{"formula": "Rh4Zn3P", "sg": "I4/mmm", "xc": "optB86b-vdW", "mean density of states in a window of roughly ±0.2 eV centred on EF [states/eV per atom]": 0.266}
{"formula": "NbAl4", "sg": "I4/m", "xc": "HSE06", "mean density of states in a window of roughly ±0.2 eV centred on EF [states/eV per atom]": 0.402}
{"formula": "HfPdAgAl", "sg": "F-43m", "xc": "SCAN", "mean density of states in a window of roughly ±0.2 eV centred on EF [states/eV per atom]": 0.372, "average electron speed at the Fermi level [10⁵ m/s]": 5.601}
{"formula": "Fe3Ni5", "sg": "P4/mmm", "case": "at 3 GPa", "xc": "r2SCAN", "mean density of states in a window of roughly ±0.2 eV centred on EF [states/eV per atom]": 0.602, "spin polarization near the Fermi level [%]": -57.29, "maximum site-projected spin moment [μB]": 2.905}
{"formula": "NiCu6", "sg": "C2/m", "case": "+1.5% uniaxial strain along [010], other dimensions held", "xc": "HSE12", "mean density of states in a window of roughly ±0.2 eV centred on EF [states/eV per atom]": 0.240, "energy difference ΔE with respect to the unstrained lattice [meV/atom]": 1.482, "uniaxial normal stress (compression negative) [GPa]": 2.810}
{"formula": "NbCr2InB4", "sg": "Pmmm", "case": "on the lattice of VCr2InB4", "xc": "r²SCAN+rVV10", "mean density of states in a window of roughly ±0.2 eV centred on EF [states/eV per atom]": 0.425}
{"formula": "PtZn2Ag2", "sg": "Cm", "xc": "r2SCAN", "mean density of states in a window of roughly ±0.2 eV centred on EF [states/eV per atom]": 0.229}
{"formula": "TaNb2C", "sg": "Cmmm", "xc": "LDA", "mean density of states in a window of roughly ±0.2 eV centred on EF [states/eV per atom]": 0.553, "average electron speed at the Fermi level [10⁵ m/s]": 3.904}
{"formula": "CsRbBi3", "sg": "Fmmm", "case": "on the lattice of CsKBi3", "xc": "optB86b-vdW", "mean density of states in a window of roughly ±0.2 eV centred on EF [states/eV per atom]": 0.280}
{"formula": "CdZn2BiSb", "sg": "P-3m1", "case": "-0.5% biaxial strain in the (0001) plane", "xc": "r2SCAN", "mean density of states in a window of roughly ±0.2 eV centred on EF [states/eV per atom]": 0.287, "energy difference ΔE with respect to the unstrained lattice [meV/atom]": 0.480, "average of the two in-plane principal stresses (tension taken as positive) [GPa]": -0.513}
{"formula": "chromium gallium carbide MAX phase", "sg": "P6_3/mmc", "case": "+3% uniaxial strain along [0001]", "xc": "r2SCAN", "mean density of states in a window of roughly ±0.2 eV centred on EF [states/eV per atom]": 0.727, "energy difference ΔE with respect to the unstrained lattice [meV/atom]": 8.471, "uniaxial normal stress (compression negative) [GPa]": 8.328}
{"formula": "PbSiGe2", "sg": "Pmm2", "case": "+1.5% biaxial strain in the (001) plane, other dimensions held", "xc": "LAK", "mean density of states in a window of roughly ±0.2 eV centred on EF [states/eV per atom]": 0.049}
{"formula": "CdAsP", "sg": "C2", "case": "at 1 GPa", "xc": "SCAN+rVV10", "mean density of states in a window of roughly ±0.2 eV centred on EF [states/eV per atom]": 0.283}
{"formula": "Ge2TeSe6", "sg": "P-31m", "xc": "r²SCAN+D3(BJ)", "mean density of states in a window of roughly ±0.2 eV centred on EF [states/eV per atom]": 0.114}
{"formula": "ZnAu2Ga", "sg": "P6_3/mmc", "xc": "MN12-L", "mean density of states in a window of roughly ±0.2 eV centred on EF [states/eV per atom]": 0.194}
{"formula": "CrCd3Te4", "sg": "P-43m", "case": "on the lattice of CrCu3Te4", "xc": "HSE06", "mean density of states in a window of roughly ±0.2 eV centred on EF [states/eV per atom]": 0.292, "spin polarization near the Fermi level [%]": 85.85, "maximum site-projected spin moment [μB]": 4.043}
{"formula": "inverse Heusler Fe2CoSi", "case": "+1% biaxial strain in the (001) plane", "xc": "PBEsol", "mean density of states in a window of roughly ±0.2 eV centred on EF [states/eV per atom]": 0.414, "average electron speed at the Fermi level [10⁵ m/s]": 4.038, "spin polarization near the Fermi level [%]": 42.45, "maximum site-projected spin moment [μB]": 2.588, "magnetocrystalline anisotropy per atom (positive favours an easy axis over an easy plane) [meV/atom]": -0.007, "MAE per unit volume (positive for easy-axis anisotropy) [MJ/m³]": -0.099}
{"formula": "Re4Fe2PtNi3", "sg": "P4mm", "xc": "rMS-RPBEl", "mean density of states in a window of roughly ±0.2 eV centred on EF [states/eV per atom]": 0.931, "spin polarization near the Fermi level [%]": 6.34, "maximum site-projected spin moment [μB]": 2.081}
{"formula": "NbCo", "sg": "P2/m", "xc": "BLYP", "mean density of states in a window of roughly ±0.2 eV centred on EF [states/eV per atom]": 1.188}
{"formula": "Ag7Mg", "sg": "Fmmm", "xc": "PBEsol", "mean density of states in a window of roughly ±0.2 eV centred on EF [states/eV per atom]": 0.276, "G_VRH [GPa]": 33.33, "Young's modulus E in the Hill approximation [GPa]": 90.65, "Hill-averaged Poisson ratio": 0.360, "aggregate compressional wave velocity VP [km s⁻¹]": 3.975, "transverse elastic wave velocity in the polycrystal [km s⁻¹]": 1.860}
{"formula": "BaSrRhGe", "sg": "R3m", "case": "-3% biaxial strain in the (0001) plane", "xc": "optB88-vdW", "mean density of states in a window of roughly ±0.2 eV centred on EF [states/eV per atom]": 0.980}
{"formula": "Ta2CuCo3Ni2", "sg": "Cmmm", "xc": "AM05", "mean density of states in a window of roughly ±0.2 eV centred on EF [states/eV per atom]": 0.385}
{"formula": "Pt4Te", "sg": "P-42_1c", "case": "on the lattice of Pt4Se", "xc": "MS-PBEl", "remark": "doubtful: the average over energy may be far from the value at the Fermi level itself, and can even change the other way", "mean density of states in a window of roughly ±0.2 eV centred on EF [states/eV per atom]": 0.366}
{"formula": "Y3Rh2ZnIn3", "sg": "P-62m", "xc": "r²SCAN-L", "mean density of states in a window of roughly ±0.2 eV centred on EF [states/eV per atom]": 0.618}
{"formula": "CuFe3PtNi", "sg": "Pm", "xc": "LAK", "mean density of states in a window of roughly ±0.2 eV centred on EF [states/eV per atom]": 0.555, "spin polarization near the Fermi level [%]": -55.06, "maximum site-projected spin moment [μB]": 3.015}
{"formula": "Nb (niobium)", "case": "-1.6% biaxial strain in the (110) plane", "xc": "optB88-vdW", "mean density of states in a window of roughly ±0.2 eV centred on EF [states/eV per atom]": 1.587, "average electron speed at the Fermi level [10⁵ m/s]": 5.416, "energy difference ΔE with respect to the unstrained lattice [meV/atom]": 3.770, "average of the two in-plane principal stresses (tension taken as positive) [GPa]": -1.865}
{"formula": "Co3Mn2Ru2Ni", "sg": "P-4m2", "xc": "v2-sregTM", "mean density of states in a window of roughly ±0.2 eV centred on EF [states/eV per atom]": 1.077, "spin polarization near the Fermi level [%]": 36.58, "maximum site-projected spin moment [μB]": 2.376}
{"formula": "BaCaMn4As4", "sg": "Pm", "case": "+2% biaxial strain in the (001) plane, other dimensions held", "xc": "r2SCAN", "mean density of states in a window of roughly ±0.2 eV centred on EF [states/eV per atom]": 0.407, "maximum site-projected spin moment [μB]": 3.881}
{"formula": "W3Pt2Ni", "sg": "P4/mmm", "xc": "HSE06", "mean density of states in a window of roughly ±0.2 eV centred on EF [states/eV per atom]": 0.486, "G_VRH [GPa]": 161.7, "Young's modulus E in the Hill approximation [GPa]": 414.6, "stiffness matrix element C11 [GPa]": 670.5, "stiffness matrix element C12 [GPa]": 104.8, "stiffness matrix element C13 [GPa]": 197.2}
{"formula": "TaTiRu2", "sg": "P4/mmm", "xc": "r2SCAN", "mean density of states in a window of roughly ±0.2 eV centred on EF [states/eV per atom]": 0.944, "average electron speed at the Fermi level [10⁵ m/s]": 3.280}
{"formula": "Co3Fe3Cu2", "sg": "Cmmm", "xc": "HSE12s", "remark": "doubtful: the cell isn't fully relaxed", "mean density of states in a window of roughly ±0.2 eV centred on EF [states/eV per atom]": 0.249, "spin polarization near the Fermi level [%]": -16.47, "maximum site-projected spin moment [μB]": 3.551}
{"formula": "Sc2TeN", "sg": "P4/mmm", "xc": "HSE06", "mean density of states in a window of roughly ±0.2 eV centred on EF [states/eV per atom]": 0.253, "average electron speed at the Fermi level [10⁵ m/s]": 8.366}